Calculated properties

Formula  System  Functional  Remark  Mean O 1s binding energy shift in the initial-state approximation, relative to the same atoms without the defect [eV]
amorphous-phase InGaZnO₄  12 O atoms (those within 4 Å of the defect) at interstitial H (charge -1; as H on metal; nearest metals Zn at 1.8 Å, In at 2.0 Å, Ga at 2.8 Å, Ga at 3.1 Å and In at 3.2 Å)  r²SCAN  not checked against measurements; a learned potential made the glass; usually not the lowest form at this charge; without the cell's charged background, about 0.2 eV higher per unit of positive charge  0.19